Calculated properties

Formula	Symmetry	System	Functional	Remark	Result
amorphous In-Zn mixed oxide with a molar In-to-Zn ratio of 1:5	-	In atom (with a share of the trapped electrons; neighbours O at 2.05, 2.11 and 2.18 Å; nearest metal Zn at 2.73 Å; 1.8 Å from the defect) at an O vacancy (charge 0; the missing O was bonded to 1 In and 3 Zn; nearest metals Zn at 1.7 Å, In at 1.8 Å, Zn at 2.1 Å, Zn at 2.2 Å and Zn at 3.2 Å)	r²SCAN	a learned potential made the glass; includes a lasting rearrangement of the glass	excess s-electron population in the atomic sphere over that of the same atom in the absence of the defect 0.11
an O vacancy with added N near the interface of orthorhombic HfO2(100) on amorphous SiO2	-	0.3 Å into the orthorhombic HfO2 from interface 1	HSE	one site in one model; a metastable level; this method missed its lab check	defect charge transition energy (0/-1) above the valence band edge of orthorhombic HfO₂ 2.18 eV
rutile GeO₂	P4₂/mnm, no. 136	interstitial Pd atom, at the lowest point of the migration energy curve	GGA-PBEsol	a rival form or path lies close; not checked against measurements	P_min (q = 0), lowest principal value of the elastic dipole tensor Pij (P > 0 for expansion) 24.9 eV; middle principal value of the elastic dipole tensor Pij at q = 0 (positive = expands the crystal) 26.0 eV; maximum eigenvalue of the elastic dipole tensor Pij for q = 0 (positive = expansive) 34.4 eV
transition state of the gas-phase protolysis Ru(MeCp)2 + HCOOH → Ru(HCOO)(MeCp) + MeCpH	-	singlet path; MeCpH: 1-methylcyclopentadiene	ωB97X-D3(BJ)	-	d(H–C) of the forming bond 1.14 Å; Mayer bond index for the forming H-C bond 0.80
monoclinic HfO₂	P2₁/c, no. 14	pair made of a substitutional In impurity at the Hf site and a substitutional Nb impurity at the Hf site, charge +1, spin 1/2, about C1 symmetry, nucleus: Hf with 7 O at 2.04 to 2.20 Å, 2.14 Å from the atom with the most spin	HSE	-	∫(ρ↑ − ρ↓) dV over the atom's Voronoi cell -0.013 electrons; integrated s spin density inside the atomic PAW sphere -0.001 electrons; integrated p spin density inside the atomic PAW sphere -0.001 electrons; d-orbital spin population in the atom's PAW sphere -0.014 electrons
amorphous In-Ga mixed oxide with a molar In-to-Ga ratio of 3:1	-	O atom (bonded to 2 In and 1 Ga; 2.82 Å from the defect) at interstitial H (charge -1; as H on metal; nearest metals Ga at 1.6 Å, In at 2.3 Å, In at 3.0 Å, Ga at 3.4 Å and In at 3.5 Å)	r²SCAN	not checked against measurements; a learned potential made the glass; usually not the lowest form at this charge; includes a lasting rearrangement of the glass; without the cell's charged background, about 0.2 eV higher per unit of positive charge; with the core hole its sign may differ	O 1s binding energy shift without final-state effects, relative to the O average in the defect-free film -0.30 eV; initial-state O 1s core-level binding energy shift relative to the same atom in the defect-free structure 0.01 eV
otherwise bare GaSb(110)	-	reaction Al(CH3)2* → AlCH3* + CH3* (decomposition of an adsorbed fragment; the group's CH3 moves to a surface Ga atom that is bonded to its site, and its Al atom bonds to a surface Ga atom that is bonded to its site) at two bonded surface atoms (Ga-CH3 and Sb-Al(CH3)2), 1.58 nm² surface cell	r²SCAN+rVV10	this method missed its lab check on barriers; the surface rearranged as it relaxed	E_act, measured from the start of the reaction coordinate 0.58 eV; reverse activation barrier Ea(rev) 0.04 eV
product-side complex on the gas-phase ligand-exchange pathway from PtF₆ + Al(CH₃)₂Cl to PtClF₅ + Al(CH₃)₂F	-	spin triplet	PW6B95-D3(BJ)//ωB97X-D3(BJ)	not checked against measurements; strong spin-orbit coupling is left out	H(298 K) − ΣH(free reactants, 298 K) -448.4 kJ mol⁻¹